Computed values

Formula	Case	Method	Remark	EB(O 1s) (adsorbate-free surface E_vac = 0, calibrated to one experimental line) [eV]	O 1s core-level shift with respect to the substrate line [eV]
hydroxylated monoclinic HfO2(001), with 7.6 bridging OH per nm²	surface O atom (bonded to 2 Hf; accepting an H bond from N; 0.6 Å below the adsorbate-free surface's top heavy atom) beside reacted Zr(NMe2)4 (turned into C8H26N4Zr (with H2 from the slab, on O)), coverage 0.95 per nm²	PBEsol ΔSCF on r²SCAN+rVV10 geometries	its lab check passed, but had no case like this; other products may be lower	534.64	-0.77